DFT results

r2SCAN+rVV10 predicts that the nonpolar orthorhombic Pbcn polymorph of HfO2 at cation fractions of 6.25% Ba and 12.5% Ta (fully relaxed Hf26Ta4Ba2O64 supercell, one special quasi-random structure) has an effective coordination number of tantalum of 5.7, an average bond length of Ta of 1.992 angstrom, an effective coordination number of hafnium of 5.8, an average bond length of Hf of 2.087 angstrom, an effective coordination number of barium of 7.0 and an average bond length of Ba of 2.566 angstrom.